With BEEF-vdW, we obtain for orthorhombic VAg₃Au in Cmcm (remark: not the ground state; doubtful) a calculated band gap of 0.00 eV.

With r2SCAN meta-GGA, we obtain for MgPb5SSe5 in P2/m (+4.5% biaxial strain in the (001) plane) an elastic strain energy of 23.91 meV per atom and a mean in-plane stress σ∥ (positive = tensile) of 2.934 GPa.

With r2SCAN meta-GGA, we obtain for PbCdSn2Te4 in P2/m (-1.6% uniaxial strain along [001]) an elastic strain energy of 1.243 meV per atom and a uniaxial stress σ (positive in tension) of -0.771 GPa.

With r2SCAN meta-GGA, we obtain for Cd2Zn2STe3 in Pmm2 a calculated band gap of 1.16 eV.

With DFT (PBEsol), we obtain for trigonal Ga₃NPSb in P3m1 (remark: doubtful) a phonon-limited basal-plane resistivity at 300 K of 68.32 μΩ-cm and a phonon contribution to the c-axis resistivity at 300 K of 468.0 μΩ-cm.

Calculations on CoSi in Pnma (-2.4% biaxial strain in the (001) plane) with SG4 yield a V/N of 10.9 Å³ per atom.

Calculations on orthorhombic Ta₄CuAu₂ in Cmmm (at the lattice parameters of Ta₄CuNi₂) with HSE06 hybrid DFT yield a density of states N(E) averaged over approximately EF ± 0.2 eV of 0.452 states/eV per atom.

Calculations on Sr2AlNbO6 in Fm-3m (+1% biaxial strain in the (110) plane, other dimensions held) with DFT (PBEsol) (remark: without LO-TO splitting) yield a highest phonon wavenumber at q = 0 (without LO–TO splitting) of 816 cm⁻¹.

Calculations on trigonal Ca₂CdO₃ in P3̄m1 with PET-OMAD-S (machine-learned potential) yield a Hill shear modulus of 61.96 GPa, an E_Hill of 158.3 GPa, a C11 of 211.1 GPa, a C12 of 78.32 GPa, a C13 of 73.56 GPa and a C33 of 194.9 GPa.

Calculations on triclinic ordered Al₀.₂₅In₀.₇₅P₀.₅As₀.₂₅Sb₀.₂₅ in P1 (ε_[010] = +1%, uniaxial) with SCAN yield a calculated minimum vertical band gap of 0.733 eV.

With TASK, we obtain for trigonal ordered ZnSe₀.₁₂₅Te₀.₈₇₅ in P3m1 a CBM effective mass of 0.23 m₀.

With DFT-LDA, we obtain for orthorhombic Cu₂CdHfSe₂Te₂ in Fmm2 ((001) plane strained biaxially by -0.5%) an elastic strain energy of 0.250 meV per atom and a mean in-plane stress σ∥ (positive = tensile) of -0.284 GPa.